Computed values

[r²SCAN] W(110) slab [Im-3m]: specific surface energy = 3.5 J m-2; vs experimental value: W (Im-3m): mean surface energy 2.8 J/m² (solid-vapor surface)